Computed values

| formula | system | method | remark | total energy relative to the ferroelectric orthorhombic (Pca2_1) film [meV per formula unit] |
|---|---|---|---|---|
| orthorhombic antipolar ZrO2 (space group No. 61, Pbca) containing magnesium on 3.12% of its cation sites and charge-balancing oxygen vacancies on 1.56% of its O sites | in-plane lattice fixed to the polar phase's (001) plane at 0% biaxial strain, most stable orientation of this phase, one Zr31MgO63 special quasirandom structure | LDA | not checked against measurements | -9.4 |
| antipolar orthorhombic (Pbca) HfO2 with Sr on 3.12% of the cation sites and compensating vacancies on 1.56% of the O sites | clamped to the polar phase's (111) plane at +3% biaxial strain, in its own lowest orientation, one quasi-random Hf31SrO63 cell | r²SCAN+rVV10 | not checked against measurements | -3.4 |
| polar orthorhombic (Pca21) Hf0.5Zr0.5O2 with Ce on 6.25% of the cation sites | clamped to the polar phase's (001) plane at 0% biaxial strain, in its own lowest orientation, one quasi-random Hf15Zr15Ce2O64 cell | r²SCAN | not checked against measurements | 0.0 |
| Ca-doped, O-deficient tetragonal ZrO2 (P42/nmc) with Ca on 3.12% of cation sites and compensating vacancies on 1.56% of O sites | in-plane lattice fixed to the polar phase's (111) plane at 0% biaxial strain, most stable orientation of this phase, one Zr31CaO63 special quasirandom structure | r²SCAN | the same calculation in r2SCAN+rVV10 missed its lab check | 19.4 |
| m-HfO2 (P21/c) | in-plane lattice fixed to the polar phase's (111) plane at 0% biaxial strain, most stable orientation of this phase | LDA | not checked against measurements; the monoclinic phase is strongly distorted | 58.4 |
| orthorhombic antipolar ZrO2 (space group No. 61, Pbca) containing aluminum on 6.25% of its cation sites and charge-balancing oxygen vacancies on 1.56% of its O sites | in-plane lattice fixed to the polar phase's (001) plane at -2% biaxial strain, most stable orientation of this phase, one Zr30Al2O63 special quasirandom structure | HSE06 on r²SCAN+rVV10 geometries | not checked against measurements | -7.9 |
| Pca2₁ Hf0.5Zr0.5O2 with 6.25% Sc on cation sites, compensated by vacancies on 1.56% of O sites | in-plane lattice fixed to the polar phase's (111) plane at +2% biaxial strain, most stable orientation of this phase, one Hf15Zr15Sc2O63 special quasirandom structure | HSE06 on r²SCAN+rVV10 geometries | not checked against measurements | 0.0 |
| m-ZrO2 (P21/c) | in-plane lattice fixed to the polar phase's (111) plane at -3% biaxial strain, most stable orientation of this phase | r²SCAN+rVV10 | not checked against measurements | 10.6 |
| Hf0.5Zr0.5O2:La (6.25 cat%) in the monoclinic P21/c phase with compensating V_O on 1.56% of sites | in-plane lattice fixed to the polar phase's (111) plane at +1% biaxial strain, most stable orientation of this phase, one Hf15Zr15La2O63 special quasirandom structure | LDA | not checked against measurements | 29.9 |
| tetragonal polymorph of ZrO2 (P42/nmc) with titanium replacing 6.25% of the host cations | in-plane lattice fixed to the polar phase's (001) plane at -1% biaxial strain, most stable orientation of this phase, one Zr30Ti2O64 special quasirandom structure | r²SCAN | the same calculation in r2SCAN+rVV10 missed its lab check | 21.0 |
| Hf0.5Zr0.5O2:Ga (6.25 cat%) in the monoclinic P21/c phase with compensating V_O on 1.56% of sites | in-plane lattice fixed to the polar phase's (001) plane at +2% biaxial strain, most stable orientation of this phase, one Hf15Zr15Ga2O63 special quasirandom structure | r²SCAN+rVV10 | not checked against measurements | -64.0 |
| HfO2:Ba (3.12 cat%) in the monoclinic P21/c phase with compensating V_O on 1.56% of sites | in-plane lattice fixed to the polar phase's (001) plane at -1% biaxial strain, most stable orientation of this phase, one Hf31BaO63 special quasirandom structure | GGA-PBEsol | not checked against measurements | -35.9 |